Simulation summary

When trigonal La2LuS3 (space group P-3m1) is calculated with r2SCAN, the CIE L* is 72, the CIELAB a* is 16, the b* (CIELAB color) is 26 and the metric chroma C*ab is 31.
When hexagonal Al3CuNi2Sc3 (space group P-62m) is calculated with r2SCAN, the CIE L* is 81, the CIELAB a* is -1, the b* (CIELAB color) is 2 and the metric chroma C*ab is 2.